K2O [P-3]
functional: PBE+D3(BJ)
mean electron effective mass: 0.36 electron masses

Ag₁₀SbPS₈ [#8]
functional: SevenNet-0 (machine-learned potential)
formation energy: -0.09 eV per atom

AlBAs2 [R3m]
functional: PBE
volume: 18.7 Å³ per atom

HgPtPdTe₃ [#12]
functional: PW91
density of states within about 0.4 eV of the Fermi level: 0.293 states/eV per atom
energy of mixing from Pt2HgTe3 and Pd2HgTe3 in the P-3m1 structure: 0.093 meV/atom

NaH₂AlCO₅ [#74], neutral interstitial fluorine atom, 40-atom cell
functional: PBEsol
net spin moment of the cell: 1 μB
largest spin moment on one atom: 0.284 μB

beta-Si₃N₄, (0001)-oriented surface, 4.4 Å film
functional: vdW-DF-C09
electron affinity: 4.69 eV
measured: Si3N4 (amorphous): electron affinity 2 eV

In₃Ag₇Au₂ [#38]
functional: PET-MAD-S 1.6 (machine-learned potential)
formation energy: 0.00 eV per atom

WTaSi₄ [#12], neutral tungsten monovacancy, 36-atom cell
functional: PBEsol
density of states within about 0.4 eV of the Fermi level: 0.299 states/eV per atom

ferroelectric NbLiO₃ [#161], (112̄0)-oriented surface, 7.7 Å film
functional: PBEsol
ionization potential: 7.21 eV

GeSiO₄ [#14], (001)-oriented surface, 4.7 Å film
functional: PBE+D3(BJ)
ionization potential: 8.27 eV

α-AlLiO₂, lead substituting for aluminum, under -0.75% of biaxial strain in the (0001) plane ({111} on the underlying cubic axes), 1 in 7
functional: PBEsol
net spin moment of the cell: 1 μB
largest spin moment on one atom: 0.277 μB

In₄CdZnO₈ [#216]
functional: r2SCAN
volume: 13.4 Å³ per atom

Ti2ZrVO8 [C222]
functional: PBE
remark: doubtful
density of states within about 0.4 eV of the Fermi level: 0.270 states/eV per atom
spin polarisation near the Fermi level: 92.83 %

Bi₃SbSeTe₅ [#8]
functional: GLLB-SC
mean electron effective mass: 0.14 electron masses

W2S3Se [Cm], sheet, 1 layer
functional: r2SCAN
remark: doubtful
electron affinity: 3.56 eV

hcp Cd [#194], substitutional lead impurity, under +2% of biaxial strain in the (0001) plane, 1 in 36
functional: r2SCAN+rVV10
remark: doubtful: it includes the strain energy of another functional's geometry
substitution energy: 0.80 eV

zinc-blende GaN, (110)-oriented surface, 9.7 Å film
functional: vdW-DF-cx
electron affinity: 4.45 eV
measured: GaN (P63mc): electron affinity 4.1 eV

Cr₂Ag₆O₈BrCl [#99]
functional: LDA
density: 6.181 g/cm³
mean distance to the nearest neighbour: 1.997 Å
lattice constant a: 7.162 Å
lattice constant c: 5.208 Å
mean distance from Cl to its 6 nearest neighbours: 2.604 Å
mean distance from Br to its 6 nearest neighbours: 2.669 Å

Al₃N₂As [#156]
functional: PBEsol
volume: 13.6 Å³ per atom

SnTaSe₄ [#10], indium substituting for tin, 1 in 4
functional: PBE+D3(BJ)
lattice constant a: 5.918 Å
lattice constant b: 3.630 Å
lattice constant c: 6.746 Å
mean distance from the doped site to its 6 nearest neighbours: 2.759 Å
change in volume per atom: -0.053 %

FeMnSSe [#25]
functional: rVV10
remark: doubtful
density of states within about 0.2 eV of the Fermi level: 0.658 states/eV per atom
mean Fermi velocity: 1.661 10⁵ m/s
spin polarisation near the Fermi level: -23.57 %
largest spin moment on one atom: 2.586 μB

RuTiSi, slab model of the (001) surface, about 7 Å thick (on the ordered crystal's own axes)
functional: LDA
work function: 3.94 eV

Zr₂Si [#140], (101)-oriented surface, 10.3 Å film
functional: PBE
density of states within about 0.2 eV of the Fermi level: 0.777 states/eV per atom

Al₂Cu₄Pt [#160], cadmium substituting for copper (next to 3 Al, 6 Cu and 3 Pt), 6.25% Cd
functional: PBE
density of states within about 0.4 eV of the Fermi level: 0.335 states/eV per atom